rhombohedral ordered PbZr₀.₅Ti₀.₅O₃ in R3m, vanadium-on-lead substitution, at the 3a Wyckoff position with 9 O nearest neighbours, average distance 2.77 Å by r²SCAN → on-site magnetic moment of V in the -2 charge state, integrated over the PAW sphere 2.62 Bohr magnetons